Simulation summary

Compound & Space group & Case & Theory & Remark & Result & measured \\
\hline
TiGe53 & F-43m & - & r2SCANh & - & D$_{calc}$ 5.26 g/cm³ & - \\
Na2O2 & P-62m & - & r2SCAN+rVV10 & - & D$_{calc}$ 2.71 g/cm³; energy relative to competing phases -76 meV/atom; atomization energy per atom 3.23 eV per atom & density 2.6 g/cm³ (hexagonal) \\
DyVO4 & I41/a & (114) surface & r²SCAN & - & specific surface energy 1.03 J/m^2 & - \\
rhombohedral Ti$_{2}$Te$_{3}$ & R$\bar{3}$ & - & r2SCAN+rVV10 & the magnetic order is undecided & maximum atomic magnetic moment μ$_{max}$ 0.81 Bohr magnetons; saturation magnetisation μ_0M_s 0.08 T; magnitude of the spin polarisation of the Fermi-level density of states 0.00 %; energy of the lowest non-ferromagnetic order relative to the ferromagnetic state 3 meV per magnetic atom & - \\